Sn$_{8}$AuPdLa$_{4}$ (Cm) was studied in r²SCAN, where its mean Au-site bond distance (CN = 5) equals 2.763 angstrom.

Within GGA-PBEsol, AuLuSSe (C2/m) is found to have a mean Au-site bond distance (CN = 5) of 2.655 angstrom.